Computed values

We ran transition-state theory on PBEsol on a lone Bi adatom at a square-microfaceted A step on Ru(0001) (remark: the same calculation in r2SCAN+rVV10 missed its lab check on barriers) and found that its edge-diffusion jump rate per path along the base of the step at 25 °C is 20000 s⁻¹, its edge-diffusion jump rate per path along the base of the step at 100 °C is 830000 s⁻¹, its edge-diffusion jump rate per path along the base of the step at 250 °C is 5.7e+07 s⁻¹ and its edge-diffusion jump rate per path along the base of the step at 400 °C is 6e+08 s⁻¹.